Computed values

According to DFT (PBE), WN (tungsten mononitride) (P6_3mc) (remark: doubtful: it includes the strain energy of another functional's geometry) has a formation energy of -0.07 eV per atom. When WN (phase not stated) is measured, the formation enthalpy is -24 kJ/mol.

According to AM05, TiMo (Cmmm) ((001) plane strained biaxially by -1%) has a density of states within about 0.2 eV of the Fermi level of 1.250 states/eV per atom, a mean Fermi velocity of 4.353 10⁵ m/s, an energy relative to the unstrained cell of 3.252 meV/atom and a mean in-plane stress, positive in tension of -2.384 GPa.

At the DFT (PBEsol) level, calcite-type indium(III) borate ((0001) plane strained biaxially by -1%) shows an energy relative to the unstrained cell of 2.259 meV/atom and a mean in-plane stress, positive in tension of -3.220 GPa.

At the MACE-MPA-0 (machine-learned potential) level, B1 aluminium arsenide shows a shear modulus (Hill average) of 38.17 GPa, a Young's modulus (Hill average) of 99.14 GPa, an energy relative to the Pa-3 structure of 123.8 meV/atom, a Poisson's ratio (Hill average) of 0.298, a longitudinal speed of sound in a polycrystal of 5.369 km/s and a transverse speed of sound in a polycrystal of 2.878 km/s. As measured, AlAs (F-43m) has a shear modulus of 42.4 GPa, a Young's modulus of 116 GPa, a Poisson's ratio of 0.27 and a longitudinal speed of sound of 5.7 km/s (approximate, derived from GaAs/AlAs superlattice line frequencies with elastic model, along growth axis, Raman folded acoustic phonons).